Computed values

compound & symmetry & theory & result & expt. \\
\hline
CdSbSe2Cl & C2/m & r2SCAN+rVV10, without spin-orbit coupling, at 300 K & density-of-states mass of the electrons 0.37 mₑ; density-of-states mass of the holes 2.08 mₑ & - \\
Ag2CdSnSeS3 & Cm & r2SCAN+rVV10, without spin-orbit coupling, at 300 K & density-of-states mass of the electrons 0.11 mₑ; density-of-states mass of the holes 1.23 mₑ & - \\
cubic Cs2AgSbCl6 & - & r2SCAN+rVV10 & density-of-states mass of the electrons 0.93 mₑ; density-of-states mass of the holes 1.12 mₑ; electrons' least distance to the next band, among the states near their edge 1.87 eV; electron mass in the lightest direction 0.37 mₑ; electron mass in the heaviest direction 0.37 mₑ; distance from the electrons' edge to the other spin's 0.00 eV & - \\
Sc3Al5O12 & Ia-3d & r²SCAN & density-of-states mass of the electrons 1.77 mₑ; density-of-states mass of the holes 8.47 mₑ; electrons' least distance to the next band, among the states near their edge 0.13 eV; electron mass in the lightest direction 1.87 mₑ; electron mass in the heaviest direction 1.87 mₑ; distance from the electrons' edge to the other spin's 0.00 eV & - \\
Ca2P2Se6 & P2_1/c & r²SCAN & density-of-states mass of the electrons 2.43 mₑ; density-of-states mass of the holes 4.15 mₑ; electrons' least distance to the next band, among the states near their edge 0.00 eV; electron mass in the lightest direction 0.77 mₑ; electron mass in the heaviest direction 4.93 mₑ; distance from the electrons' edge to the other spin's 0.00 eV & - \\
Al(NO3)3·6H2O & C2/c & a calculation of effective masses (r2SCAN on HSE06's structure, without spin-orbit coupling) & density-of-states mass of the electrons 7.89 mₑ; density-of-states mass of the holes 26.14 mₑ; electrons' least distance to the next band, among the states near their edge 0.00 eV; electron mass in the lightest direction 8.65 mₑ; electron mass in the heaviest direction 20.33 mₑ; distance from the electrons' edge to the other spin's 0.00 eV & - \\
Ca4Ta2O9 & P-3c1 & a calculation of effective masses (r2SCAN on HSE06's structure, without spin-orbit coupling) & density-of-states mass of the electrons 9.96 mₑ; density-of-states mass of the holes 16.39 mₑ; mean hole mass 26.81 mₑ; electrons' least distance to the next band, among the states near their edge 0.00 eV; electron mass in the lightest direction 3.62 mₑ; electron mass in the heaviest direction 7.15 mₑ & - \\
Sr2OI2 & Ibam & r2SCAN+rVV10 & density-of-states mass of the electrons 0.52 mₑ; density-of-states mass of the holes 3.23 mₑ; electrons' least distance to the next band, among the states near their edge 1.16 eV; electron mass in the lightest direction 0.41 mₑ; electron mass in the heaviest direction 0.84 mₑ; distance from the electrons' edge to the other spin's 0.00 eV & - \\
AlTe & R-3m & a calculation of effective masses (r2SCAN on HSE06+D3's structure, without spin-orbit coupling) & density-of-states mass of the electrons 1.16 mₑ; density-of-states mass of the holes 0.54 mₑ; mean hole mass 0.35 mₑ; electrons' least distance to the next band, among the states near their edge 0.53 eV; electron mass in the lightest direction 0.26 mₑ; electron mass in the heaviest direction 0.50 mₑ & - \\
Mg2AsN3 & Cmc2_1 & a calculation of effective masses (r2SCAN on HSE06's structure, without spin-orbit coupling) & density-of-states mass of the electrons 0.30 mₑ; density-of-states mass of the holes 2.98 mₑ; mean hole mass 1.43 mₑ; electrons' least distance to the next band, among the states near their edge 1.69 eV; electron mass in the lightest direction 0.27 mₑ; electron mass in the heaviest direction 0.33 mₑ & - \\
CsIn3O5 & Pnma & r²SCAN & density-of-states mass of the electrons 0.28 mₑ; density-of-states mass of the holes 9.06 mₑ; electrons' least distance to the next band, among the states near their edge 0.80 eV; electron mass in the lightest direction 0.28 mₑ; electron mass in the heaviest direction 0.32 mₑ; distance from the electrons' edge to the other spin's 0.00 eV & - \\
YInO3 & P63cm & r2SCAN+rVV10 & density-of-states mass of the electrons 0.40 mₑ; density-of-states mass of the holes 7.55 mₑ; electrons' least distance to the next band, among the states near their edge 0.88 eV; electron mass in the lightest direction 0.40 mₑ; electron mass in the heaviest direction 0.43 mₑ; distance from the electrons' edge to the other spin's 0.00 eV & - \\
gamma′-GaSe & R-3m & a calculation of effective masses (r2SCAN on HSE06+D3's structure, without spin-orbit coupling) & density-of-states mass of the electrons 0.70 mₑ; density-of-states mass of the holes 0.58 mₑ; mean hole mass 0.33 mₑ; electrons' least distance to the next band, among the states near their edge 1.03 eV; electron mass in the lightest direction 0.29 mₑ; electron mass in the heaviest direction 0.29 mₑ & GaSe (hexagonal, P63/mmc): electron mass = 0.5 m_e (in the basal plane); GaSe (phase not stated): hole mass = 0.5 m_e (density-of-states, approximate value, p-type, Hall constant) \\
Sr3SiO & Pnma & r2SCAN+rVV10 & density-of-states mass of the electrons 0.27 mₑ; density-of-states mass of the holes 0.46 mₑ; electrons' least distance to the next band, among the states near their edge 0.01 eV; electron mass in the lightest direction 0.13 mₑ; electron mass in the heaviest direction 0.41 mₑ; distance from the electrons' edge to the other spin's 0.00 eV & - \\
Ca5(AsO4)3F & P6_3/m & r²SCAN & density-of-states mass of the electrons 0.50 mₑ; density-of-states mass of the holes 17.63 mₑ; electrons' least distance to the next band, among the states near their edge 1.43 eV; electron mass in the lightest direction 0.48 mₑ; electron mass in the heaviest direction 0.56 mₑ; distance from the electrons' edge to the other spin's 0.00 eV & - \\
Ag2SnSe2S & Cmc2_1 & r2SCAN+rVV10 & density-of-states mass of the electrons 0.08 mₑ; density-of-states mass of the holes 2.05 mₑ; electrons' least distance to the next band, among the states near their edge 1.12 eV; electron mass in the lightest direction 0.06 mₑ; electron mass in the heaviest direction 0.12 mₑ; distance from the electrons' edge to the other spin's 0.00 eV & - \\
Ga2Se5 & C2/c & r2SCAN, at 300 K & density-of-states mass of the electrons 1.47 mₑ; density-of-states mass of the holes 1.55 mₑ & - \\
Bi2TiO5 & Cmc2_1 & r²SCAN & density-of-states mass of the electrons 0.59 mₑ; density-of-states mass of the holes 2.51 mₑ; electrons' least distance to the next band, among the states near their edge 0.48 eV; electron mass in the lightest direction 0.46 mₑ; electron mass in the heaviest direction 0.89 mₑ; distance from the electrons' edge to the other spin's 0.00 eV & - \\
RbAlP & C2/m & r²SCAN & density-of-states mass of the electrons 0.92 mₑ; density-of-states mass of the holes 1.21 mₑ; electrons' least distance to the next band, among the states near their edge 0.94 eV; electron mass in the lightest direction 0.33 mₑ; electron mass in the heaviest direction 1.76 mₑ; distance from the electrons' edge to the other spin's 0.00 eV & - \\
SrAu2GeSe4 & I222 & r²SCAN & density-of-states mass of the electrons 0.52 mₑ; density-of-states mass of the holes 0.80 mₑ; electrons' least distance to the next band, among the states near their edge 1.48 eV; electron mass in the lightest direction 0.43 mₑ; electron mass in the heaviest direction 0.58 mₑ; distance from the electrons' edge to the other spin's 0.00 eV & - \\